Computed values

With ωB97M-V//ωB97X-D3(BJ), we obtain for the gas-phase reaction CH3CH2OH + SiCl(OSiH3)3 → HCl + Si(OSiH3)3(OCH2CH3) (second reactant: a molecular model of a chloride; surface modeled: silica) (remark: not checked against measurements) a Gibbs energy of reaction at 100 °C and 1 bar of -8.3 kJ/mol, a Gibbs energy of reaction at 200 °C and 1 bar of -4.6 kJ/mol, a Gibbs energy of reaction at 300 °C and 1 bar of -0.9 kJ/mol and a Gibbs energy of reaction at 400 °C and 1 bar of 2.7 kJ/mol.